r²SCAN+rVV10 gives a gain peak (mostly the umbrella of CH3 bonded to Si) in the infrared difference spectrum (after less before, reacting groups only, field normal to the surface, 20 cm-1 line width) of the step SiH3CH3(g) → SiH2CH3* + H* (at neighbouring atoms of two dimers in one row (bare Si and bare Ge)) on (2×1) reconstruction of clean Si(001) (2.4 nm² cell) (remark: not checked against measurements; this method's intensities are noisy on Si and Ge, and weak ones by twofold or more; the product may have lower forms) an IR intensity increase ΔI per cell, as one line of the same peak height of 3.8 km/mol.
r²SCAN+rVV10 gives a gain peak (mostly the symmetric N-H stretch of weakly hydrogen-bonded NH2 bonded to Si) in the infrared difference spectrum (after less before, reacting groups only, field normal to the surface, 20 cm-1 line width) of the step N-H* + SiMe3(NMe2) → N-SiMe2(NMe2)* + CH4 on β-Si3N4(0001) with 6.0 NH2 and 6.0 NH per nm² (1.5 nm² cell) (remark: not checked against measurements; the product may have lower forms) an IR intensity increase ΔI per cell, as one line of the same peak height of 32 km/mol.
r²SCAN+rVV10 predicts that a gain peak (mostly the O-H stretch of hydrogen-bonded OH bonded to Hf and Si) in the infrared difference spectrum (after less before, reacting groups only, field normal to the surface, 20 cm-1 line width) of the step O-H* + HfCl4 → O-HfCl3* + HCl on amorphous SiO2 with 4.1 OH per nm² (1.5 nm² cell) (remark: not checked against measurements; one small patch, and a learned potential made the glass; the product may have lower forms) has an IR intensity increase ΔI per cell, as one line of the same peak height of 94 km/mol.